First-principles data

Within HSE06, the (100) facet of IrMg2Ca (space group Cmcm) (10.6 Å thick layer) is found to have a calculated band gap of 0.00 eV.
Within LDA, TiNbS2Se2 (space group C2/m) is found to have a calculated band gap of 0.00 eV.
NbScHfB6 (space group P-6m2) was studied in WC, where its calculated band gap equals 0.00 eV.
CdLi2GeSe3Te (space group Cm) was studied in mBJ, where its calculated band gap equals 1.94 eV.
Within HSE12s, a (101) film of Nb2Pt (about 12 Å thick, with Hf for the outermost Nb) is found to have a calculated band gap of 0.00 eV.
In4Au3PdZr4Mg4 (space group P-43m) was studied in r²SCAN, where its calculated band gap equals 0.00 eV.
Within r²SCAN, the (001) facet of PtSbSe (space group P2_13) (12.7 Å thick layer) is found to have a calculated band gap of 0.00 eV.
Within HSE03, the (100) surface of LaCuRhGe2 (space group I-4m2) (6.3 Å film) is found to have a calculated band gap of 0.00 eV.
A slab model of the (11-20) surface of ScYRb2S4 (t ≈ 8 Å, outermost Rb atoms replaced with K) was studied in HSE06, where its calculated band gap equals 3.29 eV.
Within PBEsol, the (010) facet of AlCu2Pt (space group C2/m) (5.5 Å thick layer) is found to have a calculated band gap of 0.00 eV.
Cu2Pt3 (space group P-3m1) was studied in r²SCAN+SOC, where its calculated band gap equals 0.00 eV.
The (001) surface of ScCr2Te4 (space group C2/m) (18.4 Å film) was studied in HSE06, where its calculated band gap equals 0.00 eV.